First-principles data

[r2SCAN+rVV10] Bi2MgO4 (P4_2/mbc, no. 135): mean surface energy of the equilibrium shape = 0.69 J/m², share of the equilibrium shape on its main form of face = 59 %, flatness of the equilibrium shape = 1, elongation of the equilibrium shape = 1.48, sphericity of the equilibrium shape = 0.89, formation energy of a 5 nm particle = -1.711 eV per atom
[r2SCAN+rVV10] LaOs2B2 (I4/mmm): density = 11.06 g/cm³, energy above competing phases = 96 meV/atom, cohesive energy = 7.20 eV/atom, states at Fermi level = 0.53 per eV per atom
[HSE06] AgCd2GaSe2S2 (Cm, no. 8): calculated least direct gap = 0.98 eV, calculated band gap with spin-orbit coupling = 0.96 eV
[r²SCAN] Ga32As8P23N(103) surface (I-42m, no. 121) (remark: may be polar): surface energy = 1.10 J/m²
[r²SCAN] NiCuBi2 (P-3m1): bulk modulus = 88 GPa
[r2SCAN+rVV10] Mo3B2S9 (P-62m, no. 189): shear modulus = 31 GPa, Young's modulus = 76 GPa
[r²SCAN] BaSc6Te8 (P2/m, no. 10): shear modulus = 24 GPa, Young's modulus = 60 GPa
[r²SCAN] AgCu4ZnO8 (Cm), (11-1) surface: surface energy = 0.78 J/m²